First-principles data

Crystal, Symmetry, Functional, Magnetic moment per atom [Bohr magnetons per atom]
Ga₂MnS₄, R3m, rev-vdW-DF2, 0.61